## Pt3Ge [C2/m], at 12 GPa
DFT (PBEsol) results
longest distance from Ge to its first shell of neighbours: 2.565 Å
change in volume: -4.465 %